According to HSE06, Ga3AlB4N8 in P3m1 has an E_form of -0.60 eV per atom.

At the r2SCAN level, Ir2Cu2SO5 in Cm shows a near-Fermi-level density of states (DOS, window half-width ≈ 0.4 eV) of 0.550 states/eV per atom.

At the HISS level, a (010)-oriented Ba3CaMg surface in Cmcm (12.1 Å film) shows a work function of 2.36 eV.

According to r2SCAN, the (110) surface of Sc3Te4 in C2/m (7.8 Å film) has a γ_surf of 0.61 J/m².

According to r2SCAN, V(O)^0 (next to 2 Fe) in TaFe2Pb3O9 in P-3m1 (30-atom cell, from the pure elements) has a formation energy of 1.64 eV.

According to r2SCAN, a (010)-oriented MgCd2SSe2 surface in Imm2 (12.6 Å film) has a γ_surf of 0.38 J/m².

At the PBEsol level, a (001)-oriented PtCu4 surface in I4/m (5.5 Å film) shows a γ_surf of 1.91 J/m².

According to r2SCAN+SOC, the (10-11) surface of Au2AgZn4 in R-3m (11.1 Å film) (remark: doubtful: it includes the strain energy of another functional's geometry) has a γ_surf of 1.10 J/m².

According to r2SCAN, O substituting for N (next to 2 Al and 2 Ga) in InGaAl2N4 in Amm2 (1 in 32) has a cell parameter a of 3.227 Å, a lattice parameter b of 6.466 Å, a c of 9.155 Å, a ⟨d⟩ from the doped site to its 4 NNs of 2.078 Å and an atomic volume change ΔΩ/Ω_0 of 0.672 %.

At the r2SCAN level, the (11-20) surface of V2RhC in R3m (8.5 Å film) shows a near-Fermi-level density of states (DOS, window half-width ≈ 0.2 eV) of 0.843 states/eV per atom.

According to HSE06, Ba2SrRuO6 in R-3 (remark: not the ground state) has a near-Fermi-level density of states (DOS, window half-width ≈ 0.4 eV) of 0.015 states/eV per atom and a largest single-site spin moment (m_max) of 1.208 μ_B.

According to OFR2, YbNi2B2C in I4/mmm has a near-Fermi-level density of states (DOS, window half-width ≈ 0.4 eV) of 0.232 states/eV per atom.

At the r2SCAN level, a neutral Ga-on-P antisite (site 1 of 2) in Ga8P2As3Sb3 in Pm (32-atom cell, from the pure elements) (remark: doubtful) shows a formation energy of 1.62 eV.

At the r2SCAN level, a (001)-oriented rock-salt yttrium monoantimonide surface in Fm-3m (18.4 Å film) shows a γ_surf of 0.59 J/m².

According to MS0, a (10-11)-oriented Y2Ga3Al3 surface in R-3m (10.4 Å film) has a work function of 3.51 eV.

At the r2SCAN level, V(Y)^0 (site 1 of 2) in Y3Ag2Si4 in C2/m (27-atom cell, from the pure elements) shows a formation energy of 3.84 eV.

At the optPBE-vdW level, PdPtNi2GeTi in P4mm (remark: doubtful: it includes the strain energy of another functional's geometry) shows an E_mix (ref. Pd2Ni2GeTi and Pt2Ni2GeTi, both P4mm) of 24.47 meV per atom.

At the PBEsol level, Mn-site vanadium in MnRhCoGa in F-43m (1 in 8) shows a cell parameter a of 5.829 Å, a ⟨d⟩ from the doped site to its 8 NNs of 2.490 Å and an atomic volume change ΔΩ/Ω_0 of 0.425 %.

According to r2SCAN, a (010)-oriented Sr2GaSbP surface in P21/m (4.4 Å film) has a theoretical band gap of 0.19 eV.

At the PBEsol level, V(Pd)^0 in potassium tetrafluoropalladate(II) (K2PdF4) in P4/mmm (28-atom cell, from the pure elements) (remark: doubtful) shows a formation energy of 3.53 eV.

According to r2SCAN+D3(BJ)-ATM+SOC, In3Ga3As2Sb4 in C222 (remark: doubtful: it includes the strain energy of another functional's geometry) has an E_form of 0.02 eV per atom.

According to PBEsol, the (110) surface of GdRhSi in Pnma (3.7 Å film) has a magnetization M of 2.36 μ_B/atom.

At the HSE06 level, the (100) surface of RbCaCl3 in I4/mcm (11.0 Å film) shows a theoretical band gap of 6.09 eV.

According to PET-MAD-S 1.6 (machine-learned potential), Nb substituting for Ta in Hf2TaMoSi2 in Pmc21 (1 in 4) has an energy of substitution of -0.06 eV.

At the HSE06 level, V(Ti)^0 in Ti2AlO in P63/mmc (32-atom cell) shows a near-Fermi-level density of states (DOS, window half-width ≈ 0.4 eV) of 0.411 states/eV per atom.

According to r2SCAN, the (100) surface of Ti2NbPd8 in C2/m (13.2 Å film) has a near-Fermi-level density of states (DOS, window half-width ≈ 0.2 eV) of 0.663 states/eV per atom.

At the PBEsol+DMFT level, Ca(Sr) in double perovskite Sr2CoMoO6 in I4/m (1 in 6) (remark: not the ground state) shows a largest paramagnetic-state d-shell local moment at long times of 2.805 μ_B and an instantaneous d-shell moment (maximum over sites) of 2.851 μ_B.

According to optB88-vdW, a (11-20)-oriented AlBAs2 surface in R3m (9.2 Å film) has an E_vac − E_VBM of 5.18 eV.

According to r2SCAN, B4Te3SeS4 in P1 has a direction-averaged optical dielectric constant of 5.201 and an orientationally averaged refractive index in the long-wavelength limit of 2.281.

At the vdW-DF level, Sr2VInAl2S8 in P-42m shows a largest single-site spin moment (m_max) of 1.907 μ_B and an E_mix (ref. SrVAlS4 and SrInAlS4, both P4/nbm) of 5.309 meV per atom.

At the HSEsol level, a (100)-oriented film of BaRuIrAs2 (about 8 Å thick, with Cu for the outermost Ru) shows a work function of 3.62 eV.

At the PBEsol level, a (110)-oriented rock-salt holmium monoantimonide surface (4.3 Å film) shows a theoretical band gap of 0.00 eV.